With r2SCAN, we obtain for InKFr2H2F4 (I4/mmm) an electron effective mass of 0.78 m0.
Calculations on CuCa4 (Pm-3m) with r2SCAN yield a volume per atom of 37 Å3/atom.